crystal & symmetry & theory & volume [Å3/atom] \\
\hline
MgBaS$_2$O$_8$ & No. 148 & DFT-PBEsol & 13 \\